First-principles data

Q: What does r²SCAN+rVV10 give for the band of the antisymmetric Si-O stretch of O bonded to two Si (one mode per cell) at the reacting site before the step O-SiMe3* + Si2Cl6 → O-Si(SiCl3)Cl2* + SiMe3Cl (earlier: SiMe3(NMe2) binds at O-H and loses NMe2 as HNMe2; SiCl3 = trichlorosilyl) on hydroxylated α-cristobalite SiO2(101) (single silanols, 4.9 OH/nm²) (A_cell = 1.6 nm²) (remark: not checked against measurements)?
A: The IR intensity per cell with the field normal to the surface is 370 km/mol.

Task: estimate the PBEsol result for the band of the rock of NH2 bonded to Si (mixed with the Si-N stretch of NH2 bonded to Si; the lower in wavenumber of 2 such; 3 modes per cell) at the reacting site before the step N-H* + SiMe3(NMe2) → N-SiMe3* + HNMe2 on amorphous Si3N4 with surface NH2 (4.3 nm⁻²) and NH (4.3 nm⁻²) (A_cell = 1.2 nm²) (remark: not checked against measurements; one small patch, and a learned potential made the glass; rough, from few k-points).
Answer: absolute IR intensity A per cell (E ∥ surface, both directions summed) 600 km/mol